Calculated properties

formula & symmetry & case & theory & remark & result \\
\hline
AuCoSe2 & R-3m, no. 166 & electrons & r²SCAN with spin–orbit coupling & The undoped crystal's own electrons and holes change the coefficient by 10 μV/K or more up to 10²⁰ per cm³ at 300 K, up to 10²⁰ at 600 K and up to 10²¹ at 900 K, and the second set's often at heavier doping and lower temperature too. Those values hang on the overlap, and on giving electrons and holes the same relaxation time. r2SCAN can close a real gap. HSE06 gives these bands a gap of 0.36 eV & maximum S²σ/τ at room temperature 14 ×10¹⁰ W/(m K² s); maximum S²σ/τ at 600 K 50 ×10¹⁰ W/(m K² s); maximum S²σ/τ at 900 K 88 ×10¹⁰ W/(m K² s) \\
barium metavanadate & C222, no. 21 & holes & HSE06 with spin–orbit coupling & - & maximum S²σ/τ at room temperature 7.1 ×10¹⁰ W/(m K² s); maximum S²σ/τ at 600 K 8.9 ×10¹⁰ W/(m K² s); maximum S²σ/τ at 900 K 9.0 ×10¹⁰ W/(m K² s) \\
SrLu2O4 & Pnma & electrons & r²SCAN with spin–orbit coupling & - & maximum S²σ/τ at room temperature 3.9 ×10¹⁰ W/(m K² s); maximum S²σ/τ at 600 K 11 ×10¹⁰ W/(m K² s); maximum S²σ/τ at 900 K 19 ×10¹⁰ W/(m K² s) \\
tungsten trioxide & P212121, no. 19 & electrons & HSE06 with spin–orbit coupling & - & maximum S²σ/τ at room temperature 13 ×10¹⁰ W/(m K² s); maximum S²σ/τ at 600 K 30 ×10¹⁰ W/(m K² s); maximum S²σ/τ at 900 K 58 ×10¹⁰ W/(m K² s) \\
Ge2Se3S & Cm & electrons & r²SCAN with spin–orbit coupling & - & maximum PF/τ at 600 K with a Seebeck coefficient of at least 100 μV/K in magnitude 8.0 ×10¹⁰ W/(m K² s); maximum PF/τ at 900 K with a Seebeck coefficient of at least 100 μV/K in magnitude 16 ×10¹⁰ W/(m K² s) \\
Y3LiSi2O8F2 & C2/c, no. 15 & electrons & r²SCAN with spin–orbit coupling & - & maximum S²σ/τ at room temperature 3.1 ×10¹⁰ W/(m K² s); maximum S²σ/τ at 600 K 6.6 ×10¹⁰ W/(m K² s); maximum S²σ/τ at 900 K 8.9 ×10¹⁰ W/(m K² s) \\
ordered Mg0.5Cd0.5Se & Cm, no. 8 & electrons & HSE06 with spin–orbit coupling & - & maximum S²σ/τ at room temperature 1.7 ×10¹⁰ W/(m K² s); maximum S²σ/τ at 600 K 4.6 ×10¹⁰ W/(m K² s); maximum S²σ/τ at 900 K 8.2 ×10¹⁰ W/(m K² s) \\
CdCu2GeSe2S2 & C2, no. 5 & electrons & r²SCAN with spin–orbit coupling & The undoped crystal's own electrons and holes change the coefficient by 10 μV/K or more up to 10¹⁸ per cm³ at 600 K and up to 10¹⁹ at 900 K, and the second set's often at heavier doping and lower temperature too. Those values hang on the gap, and on giving electrons and holes the same relaxation time. r2SCAN usually makes a gap too narrow. HSE06 gives these bands a gap of 1.18 eV & maximum S²σ/τ at room temperature 1.6 ×10¹⁰ W/(m K² s); maximum S²σ/τ at 600 K 7.0 ×10¹⁰ W/(m K² s); maximum S²σ/τ at 900 K 15 ×10¹⁰ W/(m K² s) \\
ZrPO4F & C2/c, no. 15 & holes & r²SCAN with spin–orbit coupling & The holes are so heavy that they may hop rather than move in bands, which the calculation assumes & maximum S²σ/τ at room temperature 17 ×10¹⁰ W/(m K² s); maximum S²σ/τ at 600 K 23 ×10¹⁰ W/(m K² s); maximum S²σ/τ at 900 K 27 ×10¹⁰ W/(m K² s) \\
In4GeSb2Te & I-42m, no. 121 & holes & r²SCAN with spin–orbit coupling & The undoped crystal's own electrons and holes change the coefficient by 10 μV/K or more up to 10¹⁹ per cm³ at 300 K, up to 10¹⁹ at 600 K and up to 10¹⁹ at 900 K, and the second set's often at heavier doping and lower temperature too. Those values, of which some even have their sign reversed, hang on the gap, and on giving electrons and holes the same relaxation time. r2SCAN usually makes a gap too narrow. HSE06 gives these bands a gap of 0.22 eV & maximum PF/τ at 600 K with a Seebeck coefficient of at least 100 μV/K in magnitude 15 ×10¹⁰ W/(m K² s); maximum PF/τ at 900 K with a Seebeck coefficient of at least 100 μV/K in magnitude 34 ×10¹⁰ W/(m K² s) \\
In2Ba & Imma, no. 74 & electrons & r²SCAN with spin–orbit coupling & The undoped crystal's own electrons and holes change the coefficient by 10 μV/K or more up to 10²⁰ per cm³ at 300 K, up to 10²¹ at 600 K and up to 10²¹ at 900 K, and the second set's often at heavier doping and lower temperature too. Those values, of which some even have their sign reversed, hang on the overlap, and on giving electrons and holes the same relaxation time. r2SCAN can close a real gap. HSE06 gives these bands no gap & maximum S²σ/τ at room temperature 0.068 ×10¹⁰ W/(m K² s); maximum S²σ/τ at 600 K 1.2 ×10¹⁰ W/(m K² s); maximum S²σ/τ at 900 K 2.9 ×10¹⁰ W/(m K² s) \\
Ta6Ca4O19 & I23, no. 197 & electrons & HSE06 with spin–orbit coupling & - & maximum S²σ/τ at room temperature 3.3 ×10¹⁰ W/(m K² s); maximum S²σ/τ at 600 K 8.8 ×10¹⁰ W/(m K² s); maximum S²σ/τ at 900 K 15 ×10¹⁰ W/(m K² s) \\
SmOF & R-3m & electrons & HSE & - & maximum S²σ/τ at room temperature 18 ×10¹⁰ W/(m K² s); maximum S²σ/τ at 600 K 34 ×10¹⁰ W/(m K² s); maximum S²σ/τ at 900 K 46 ×10¹⁰ W/(m K² s) \\
CaTiB2O6 & R-3, no. 148 & holes & r²SCAN with spin–orbit coupling & - & maximum S²σ/τ at room temperature 22 ×10¹⁰ W/(m K² s); maximum S²σ/τ at 600 K 33 ×10¹⁰ W/(m K² s); maximum S²σ/τ at 900 K 33 ×10¹⁰ W/(m K² s) \\
MgCa3O4 & Cmmm, no. 65 & electrons & r²SCAN with spin–orbit coupling & - & maximum PF/τ at room temperature with a Seebeck coefficient of at least 100 μV/K in magnitude 6.7 ×10¹⁰ W/(m K² s); maximum PF/τ at 600 K with a Seebeck coefficient of at least 100 μV/K in magnitude 26 ×10¹⁰ W/(m K² s) \\
Sn2Cd2SbP3 & C2, no. 5 & electrons & r²SCAN with spin–orbit coupling & The undoped crystal's own electrons and holes change the coefficient by 10 μV/K or more up to 10¹⁸ per cm³ at 900 K, and the second set's often at heavier doping and lower temperature too. Those values hang on the gap, and on giving electrons and holes the same relaxation time. r2SCAN usually makes a gap too narrow. HSE06 gives these bands a gap of 0.79 eV & maximum PF/τ at room temperature with a Seebeck coefficient of at least 100 μV/K in magnitude 0.84 ×10¹⁰ W/(m K² s); maximum PF/τ at 600 K with a Seebeck coefficient of at least 100 μV/K in magnitude 2.4 ×10¹⁰ W/(m K² s) \\